Calculated properties

When gaseous Mg(thd)2⁺ (doublet, cation of: bis(2,2,6,6-tetramethyl-3,5-heptanedionato)magnesium) is calculated with ωB97X-D3(BJ), the q$_{Hirshfeld}$(Mg) is 0.62 e, the least positive Hirshfeld charge on one 2,2,6,6-tetramethyl-3,5-heptanedionato ligand is -0.20 e, the most positive Hirshfeld charge on one 2,2,6,6-tetramethyl-3,5-heptanedionato ligand is 0.58 e, the Hirshfeld spin population ρ$_{spin}$(Mg) is 0.01, the lowest Hirshfeld spin population on one 2,2,6,6-tetramethyl-3,5-heptanedionato ligand is 0.00 and the highest Hirshfeld spin population on one 2,2,6,6-tetramethyl-3,5-heptanedionato ligand is 0.99.
When the recoil ejection of Cl from the surface of initially bare Cu(100), then modified (added Cl: 3.9 per nm²) (kick along the outward normal to the Cl atom, which has 4 Cl-Cu bonds to the surface and is outermost, 1.01 nm² cell at 0 K) is calculated with r²SCAN molecular dynamics (remark: not checked against measurements), the outward kinetic energy of the emitted chlorine atom far from the surface, estimated for a recoil of 5.208 eV is 1.61 eV.
We ran HSE06 on the nitrogen–vacancy pair in diamond-cubic Ge (net spin 1 μB at charge -2 and 0 μB at charge -3) (remark: depends on the cell's size; such energies were too low in their lab check) and found that its vertical electron photoionization energy of the defect in charge state -3 is 0.24 eV, its vertical optical emission energy, defect to valence band, charge -3 before capture is 0.56 eV and its vertical excitation energy from the VBM to the defect level, initial charge state -2 is 0.75 eV.
We ran RPBE on W on Ag's site in Ag in Fm-3m (remark: the same calculation in PBEsol missed its lab check) and found that its isotropic elastic dipole (positive for lattice expansion) is -1.2 eV.
We ran r²SCAN+rVV10 on wurtzite-type AlN ((0001) film at -2% biaxial strain) and found that its crystal density is 3.381 g/cm3, its effective frequency of polar phonons polarized perpendicular to c is 713 cm^-1 and its effective frequency of polar phonons polarized along c is 652 cm^-1.
We ran r²SCAN-D4/SMD//B3LYP-D4 on the aqueous-phase hydrolysis of the Si-O linkage by H$_{3}$O⁺ in the Si(OH)$_{3}$-OSiH$_{3}$ cluster representing SiO$_{2}$ (3 further explicit waters, etchant at 1 mol/L, an alternative to the lowest path found, associative path) (remark: this method missed its lab check; probably too high, as the hydronium must stay beside the bond) and found that its free energy of activation ΔG$_{act}$ (25 °C, max. rise from reactants or any prior minimum) is 85.6 kJ mol⁻¹.
We ran rev-vdW-DF2//r²SCAN+rVV10 on the reaction Ti(NMe2)4 → Ti(NMe2)3* + NMe2* (Ti(NMe2)4 = tetrakis(dimethylamido)titanium) on bare (0001) face of ruthenium (1.01 nm² cell) (remark: not checked against measurements) and found that its reaction energy before product desorption, relative to the separated reactants is -2.64 eV.
When one hydrogen atom introduced into the amorphous Ru$_{50}$Ta$_{50}$ structure (in one cell, at the highest saddle of the easiest endless path, with nearby atoms Ta 1.83, Ta 1.85, Ta 1.88 Å away) is calculated with r²SCAN (remark: a learned potential made the glass), the imaginary vibrational frequency of H in the fixed host (lowest of three modes) is 714 cm⁻¹, the median of the three hydrogen vibration frequencies in the frozen-host approximation is 1619 cm^-1 and the frequency of the highest of three localized H vibrations with the host held fixed is 1791 cm^-1.
We ran transition-state theory on ωB97M-V//r²SCAN+rVV10 on the reaction MoOF4 → MoOF3* + F* (opening one of the surface's Si-O bonds) on SiOCH, modeled as methylated amorphous SiO$_{2}$ with 2.8 Si-CH$_{3}$ and 1.4 OH per nm² (1.45 nm² cell, gas at 10 Pa) (remark: r2SCAN+rVV10 missed its lab check on sticking probabilities; a higher saddle may lie on the way; one patch of a glass that a learned potential made; the slab may have a lower form; with estimated vibrations) and found that its log10 of the first-order rate constant for reaction of the adsorbed species, in s⁻¹, at 250 °C is 2.3.
We ran HISS on aluminum substituting for gallium near the interface of amorphous SiO$_{2}$ on amorphous InGaZnO$_{4}$, model 2 (4.1 Å into the amorphous InGaZnO4 from interface 1) (remark: one site in one model; shallow levels aren't counted) and found that its stable charge state q for any E$_{F}$ in the a-InGaZnO$_{4}$ gap is 0.00 e.
When Zr substituting for In at an intrinsic stacking fault (ISF) on (111) in As1 In1 in No. 216 (charge +1, relative to its site in the bulk on the polar fault's lower-energy side) is calculated with HSE06 on r²SCAN geometries (VASP) (remark: not checked against measurements; uncertain by about 0.005 eV from the potential step across the fault), the site energy at 0.4 Å from the fault center toward the cation face (hexagonal stacking) is -0.087 eV and the relative energy of the site in a hexagonally stacked layer 3.1 Å from the fault centre towards the anion-terminated face is -0.048 eV.
When cubic ZnSe is calculated with HSE06, the zinc–selenium distance for the 4 closest selenium neighbors is 2.47 angstrom and the spring constant along the Zn–Se axis for each of the 4 nearest Se atoms is 3.8 eV/Å².
We ran PBEsol ΔSCF on r²SCAN+rVV10 geometries on a C atom (bonded to 3 F and C; 2.9 Å above the adsorbate-free surface's top heavy atom) of intact adsorbed hexafluoroacetylacetone (enol) on uncovered (111) face of CoSi$_{2}$ with a terminal silicon–cobalt–silicon trilayer (coverage 0.91 per nm²) (remark: not checked against measurements) and found that its core-level C 1s binding-energy shift (relative to C bonded to 3 F and C in gaseous Hhfac, 1.34, 1.34, 1.34 and 1.52 Å from its heavy neighbours, after adding the adsorbate-free surface's work function) is -2.61 eV.
We ran rev-vdW-DF2 on the reaction NbF5(g) + 2 SiCl4(g) + 13/2 H2(g) → NbSi2(s) + 8 HCl(g) + 5 HF(g) (remark: this method missed its lab check, putting depositions too far uphill) and found that its ΔE$_{el}$ for the reaction is 8.99 eV, its Gibbs free energy change at 200 °C for gaseous reactants and products each at 1 bar is 6.68 eV, its Gibbs free energy change at 300 °C for gaseous reactants and products each at 1 bar is 6.13 eV and its Gibbs free energy change at 400 °C for gaseous reactants and products each at 1 bar is 5.59 eV.
We ran ωB97M(2) with measured sublimation enthalpies and rev-vdW-DF2's formation energy of the solid on the reaction 1/2 [RhCl(CO)2]2(g) + 1/2 [AlCl3]2(g) + 2 H2(g) → RhAl(s) + 2 CO(g) + 4 HCl(g) (remark: the same calculation in ωB97M-V missed its lab check) and found that its 298 K reaction enthalpy is 2.73 eV.
When gaseous Ni(CO)2(thf) (name: dicarbonyl(tetrahydrofuran)nickel) is calculated with ωB97X-D3(BJ), the central atom–ligand distance d(Ni–C) is 1.765 angstrom, the central atom–ligand distance d(Ni–O) is 2.026 angstrom, the carbon–nickel–carbon angle is 121 ° and the ∠C–Ni–O is 120 °.
When an O atom (neighbours Ga at 1.82 Å (which has 3 O), In at 2.18 Å (5 O), In at 2.18 Å (6 O); 3.13 Å from the defect) at an O vacancy (charge +1; the missing O was bonded to 3 In and 1 Ga; nearest metals In at 1.7 Å, Ga at 2.0 Å, In at 2.5 Å, In at 2.5 Å and Zn at 3.3 Å) in low-density amorphous InGaZnO$_{4}$ (5.53 g/cm³) is calculated with LAK on r²SCAN geometries (remark: a learned potential made the glass; this form is never the stable one in HSE06), the atomic s spin population ρ$_{s}$ in the PAW sphere is 0.004 electrons and the spin-up minus spin-down p occupancy of the atom's PAW sphere is 0.059 electrons.
When the gas-phase dissociation SiMe(OMe)2⁻ → SiMe(OMe)⁻ + OCH3 is calculated with ωB97M-V//ωB97X-D3(BJ) (remark: not checked against measurements), the D(0 K) is 4.38 eV.
When Al1 Au1 Ca1 in No. 62 (r2SCAN structure, axes b < a < c) is calculated with LAK, the G/A (ballistic) across (111) is 0.388 ×10¹⁵ S/m².
We ran PBE0-D3(BJ)//ωB97X-D3(BJ) on the gas-phase ion-pair formation e⁻ + SnMe(NH2)2 → SnMe(NH2)⁺ + NH2⁻ + e⁻ (remark: not checked against measurements) and found that its thermochemical reaction threshold ΔE(0 K) is 8.99 eV.
When a copper-on-indium substitution in cubic In$_{2}$O$_{3}$ (charge +1, spin 3/2, on the In site with 6 O at a mean 2.18 Å, about C1 symmetry) is calculated with HSE06 (remark: the ground state is unsure), the total net spin on copper atoms is 1.03 electrons, the total net spin on indium atoms is -0.03 electrons and the total net spin on oxygen atoms is 2.01 electrons.
We ran r²SCAN+rVV10 on a single Rh adatom on free-standing pristine monolayer 1H-MoS$_{2}$ under 6% biaxial tensile strain (where it lands) (remark: this method missed its lab check) and found that its out-of-plane distance from the center plane of the sheet is 2.59 angstrom.
When the reaction H2* → 2 H* on Mo(110) precovered with 1.1 PhEt per nm² (1.75 nm² cell, PhEt: ethylbenzene) is calculated with r²SCAN+rVV10//rev-vdW-DF2 (remark: the same calculation in rev-vdW-DF2 missed its lab check on clean surfaces' barriers), the transition-state energy relative to the separately adsorbed products is 1.17 eV and the E$_{a}$,app (from the gas-phase reactant) is -0.44 eV.
When the surface dissociation step CH$_{2}$N* + * → HCN* + H* on Al/Ir-terminated IrAl(110) is calculated with RPBE//rev-vdW-DF2, the intrinsic activation energy of the surface step, from the adsorbed reactant is 1.16 eV.
When the reaction Co(CH3CN)* + 2 Cl* → Co vacancy + CoCl2(CH3CN)(g) at a top Co atom (originally bonded to 5 Cl) on (10$\bar{1}$4) surface of CoCl$_{2}$ (1.49 nm² cell) is calculated with rev-vdW-DF2//r²SCAN+rVV10 (remark: not checked against measurements), the etch product desorption energy is 1.87 eV.
When gaseous [AlMe2(OtBu)]2 is calculated with PBE0-D3(BJ), the Al-C bond length (central atom to ligand) is 1.961 angstrom, the Al-O bond length (central atom to ligand) is 1.852 angstrom, the partial charge on the central Al from IAO population analysis is 1.18 e, the net atomic charge of the central aluminum atom by Bader partitioning is 2.42 e and the spacing between the two central atoms is 2.819 angstrom.
We ran r²SCAN on an O vacancy near the interface of amorphous Al2O3 on amorphous In3GaZn2O8 (1.3 Å into the amorphous In3GaZn2O8 from interface 1, total charge +1, reaction: H in the O vacancy → the vacancy + H on a nearby anion) (remark: one path at one site in one model; not checked against measurements) and found that its energy barrier from the initial state to the transition state is 1.45 eV, its E$_{a}$,rev is 0.95 eV and its energy of reaction (final minus initial state) is 0.50 eV.
We ran RPBE on a Si dangling bond (backed by two Si and one O) near the interface of SiO2 on Si(001) (1.2 Å into the Si from interface 1, total charge 0, reaction: Si• + HF → Si-F + H) (remark: one path at one site in one model; the released atom ends up bonded, not free; not checked against measurements) and found that its energy of the initial state with respect to the neutral dangling bond plus free HF is 0.13 eV, its FS energy referenced to the separated reactants, neutral dangling bond and gas-phase HF is -0.88 eV and its reaction energy from isolated reactants to isolated products is 0.00 eV.
We ran ωB97M-V/SMD//B3LYP-D4 on the wet-etch step in which aqueous H$_{2}$PO$_{4}$⁻ breaks the Al-N bond of the AlN cluster model Al(OH)$_{2}$(H$_{2}$O)-NHAl(OH)$_{2}$(H$_{2}$O) (3 further explicit waters, etchant at 1 mol/L, a path on which the metal first binds the new group) (remark: this method missed its lab check; includes the metal's uptake of water; the metal may hold too few waters; forms with a further bridge, which can be much lower, were left out) and found that its free energy of the pre-reaction complex with respect to the isolated reactants at 25 °C is -19.4 kJ mol⁻¹, its ΔG‡(TS1) vs. separated reactants (Al–O formation, 25 °C) is 5.2 kJ mol⁻¹, its relative Gibbs energy ΔG of the intermediate (bond uncleaved, incoming non-water group bound to the metal, 25 °C, separated reactants as zero) is -40.9 kJ mol⁻¹, its relative free energy of TS2 at 25 °C (Al-N cleavage, separated reactants taken as zero) is 3.1 kJ mol⁻¹ and its G(product complex) − G(separated reactants) at 25 °C is -75.1 kJ mol⁻¹.
We ran PBE0-D3(BJ)//ωB97X-D3(BJ) on the gas-phase dissociative ionization e⁻ + SiF(OEt) → SiF⁺ + OEt + 2 e⁻ (remark: not checked against measurements; a structure keeps a stray imaginary mode) and found that its thermochemical reaction threshold ΔE(0 K) is 12.23 eV.
When the gas-phase ion-pair formation e⁻ + TiCl2(NMe2)2 → TiCl2(NMe2)⁺ + NMe2⁻ + e⁻ is calculated with r²SCAN-D4//ωB97X-D3(BJ) (remark: not checked against measurements), the thermochemical reaction threshold ΔE(0 K) is 10.16 eV.
We ran r²SCAN+rVV10 on polar orthorhombic (Pca2_1) Hf$_{0.5}$Zr$_{0.5}$O$_{2}$, Gd on 6.25% of cation sites, Si on 3.12% of cation sites, compensating O vacancies on 1.56% of O sites (stress-free, one quasi-random Zr15Hf14Gd2SiO63 cell, uniform polarization reversal with the polar and spacer layers swapping roles) (remark: this method missed its lab check; includes an atom's hop to another site; real films switch at far lower fields) and found that its intrinsic coercive field from max. dE/dP along the path, forward switching is 6.8 MV/cm and its theoretical intrinsic coercivity from the steepest slope of the polarization-reversal path, backward is 4.5 MV/cm.